Formula & Case & Theory & Remark & Electric quadrupole coupling constant C_Q of the O-17 nucleus [MHz] & Asymmetry parameter η of the electric field gradient tensor \\
\hline
amorphous InGaZnO4 & O atom (bonded to 3 In and 1 Zn; 3.28 Å from the defect) at an O vacancy holding one H (charge +1; as H on metal; the missing O was bonded to 1 Ga and 3 Zn; nearest metals Zn at 1.8 Å, Zn at 1.9 Å, Zn at 2.6 Å, Ga at 3.0 Å and In at 3.4 Å) & r²SCAN & such values missed their lab check; a learned potential made the glass & -3.20 & 0.39 \\